Simulation summary

Formula; Symmetry; System; Theory; Remark; Result
TiIrP; F-43m; -; PET-OMAD-S (machine-learned potential); -; bulk modulus 185 GPa
LaPbSbO6; P312; at 15 GPa; BLYP; without LO-TO splitting; highest zone-center phonon frequency 673 cm-1